Crystal, Space group, Case, Method, Remark, Result
NbNO, I4₁md, -, DFT (PBE), doubtful: it includes the strain energy of another functional's geometry, formation energy from the elements -1.70 eV/atom
Ga₃P₂As, P3m1, "neutral phosphorus-on-gallium antisite defect (PGa) (next to 3 As and 1 P), relative to the pure elements, supercell of 24 atoms", revPBE, doubtful: it includes the strain energy of another functional's geometry, E_f 2.40 eV